As₂S₂Se (R3m, No. 160), biaxially strained by +1% in the (0001) plane, cell otherwise fixed | rev-vdW-DF2 | electron effective mass m*: 0.18 mₑ
CaTiPb2O6 (P4mm), +0.75% biaxial strain in the (001) plane | GLLB-SC | electron effective mass m*: 0.41 mₑ
C9H5N (P-1), at 1 GPa | rVV10 (remark: doubtful) | electron effective mass m*: 2.41 mₑ
Rb₂Si₃Te₅ (C2/m, No. 12) | HISS (remark: doubtful) | electron effective mass m*: 0.40 mₑ
GaAl5SbAs5 (Pmm2), +3% shear strain between [100] and [010] | HSE06 hybrid DFT (remark: doubtful) | electron effective mass m*: 0.29 mₑ
NaBaTiBiO₆ (F4̄3m, No. 216) | DFT-LDA | electron effective mass m*: 0.35 mₑ
YScO₄ (Cm, No. 8), (001) biaxial strain, ε = +1% | rSCAN | electron effective mass m*: 1.62 mₑ
carbon disulfide (P4₂/mnm, No. 136), pressure: 1.5 GPa | rev-vdW-DF2 | electron effective mass m*: 0.87 mₑ
In₂Ga₄TeS₃Se₂ (Cm, No. 8), [010]–[001] shear strain: +4.5% | rev-vdW-DF2 | electron effective mass m*: 0.21 mₑ
Cs₂BeSi (Cmcm, No. 63) | r2SCAN meta-GGA | electron effective mass m*: 0.55 mₑ
C7H11NO4 (P21), at 4 GPa | r2SCAN+D3(BJ) (remark: doubtful: two programs disagree under rVV10) | electron effective mass m*: 3.93 mₑ
cubic calcium metasilicate perovskite, (001) biaxial strain, ε = -0.75% | TPSS | electron effective mass m*: 0.40 mₑ
barium aluminum tantalate (Fm3̄m, No. 225) | r2SCAN meta-GGA | electron effective mass m*: 0.92 mₑ
Al₄ZrGeS₁₀ (Amm2, No. 38), (100) biaxial strain, ε = -1% | r2SCAN meta-GGA | electron effective mass m*: 0.93 mₑ
C₂Cl₄N₃P (Cmcm, No. 63), pressure: 0.5 GPa | DFT-LDA | electron effective mass m*: 2.69 mₑ
Mg₂Cd₈S₆TeSe₃ (Pm, No. 6), pressure: 4 GPa | GLLB-SC | electron effective mass m*: 0.17 mₑ
SnSSe (I212121) | r2SCAN meta-GGA | electron effective mass m*: 0.31 mₑ
Al₆Si₅ (R3̄c, No. 167), uniaxially strained by +1% along [0001] | r2SCAN meta-GGA | electron effective mass m*: 0.24 mₑ
BiGaSeO₆ (P312, No. 149), lattice fixed to that of BiGaTeO₆ | r2SCAN meta-GGA (remark: doubtful) | electron effective mass m*: 0.48 mₑ
Ge₆SSeTe₄ (P3̄m1, No. 164) | WC (remark: doubtful: the gap is so narrow that the bands may be inverted) | electron effective mass m*: 0.09 mₑ
Cs4CdSc2Cl12 (R-3m), +2.25% shear strain between [11-20] and [1-100] | DFT (PBEsol) (remark: doubtful) | electron effective mass m*: 1.86 mₑ
Li2MgCdP2 (P-4m2) | DFT (PBEsol) | electron effective mass m*: 0.32 mₑ
SnGeSTe (Pm) | DFT (PBEsol) | electron effective mass m*: 0.28 mₑ
lead molybdate (I4₁/a, No. 88), pressure: 16 GPa | TASK | electron effective mass m*: 0.97 mₑ
Li3AsO4 (P-43n), +3% biaxial strain in the (001) plane | r2SCAN meta-GGA | electron effective mass m*: 0.58 mₑ
6H-silicon carbide | GLLB-SC | electron effective mass m*: 0.59 mₑ [measured: electron mass 0.69 m_e (6H)]
K₃Nb₂S₁₁ (C2/c, No. 15) | DFT-LDA (remark: doubtful: the differences between the cells may be largely numerical noise or rounding) | electron effective mass m*: 4.39 mₑ
Cs₃RhF₆ (C2/m, No. 12), uniaxially strained by -1% along [010] | DFT (PBEsol) (remark: doubtful) | electron effective mass m*: 2.13 mₑ
CsK2TlCl4 (P2/m), +0.5% biaxial strain in the (010) plane | DFT-LDA | electron effective mass m*: 0.64 mₑ
CdZrN₂ (P3m1, No. 156) | DFT (PBEsol) | electron effective mass m*: 0.26 mₑ
Sc2CoCrO6 (R-3) | HSE06 hybrid DFT (remark: doubtful) | electron effective mass m*: 1.93 mₑ
CsCl-type CsBr (Pm-3m), -1.6% biaxial strain in the (110) plane | HSE06 hybrid DFT | electron effective mass m*: 0.31 mₑ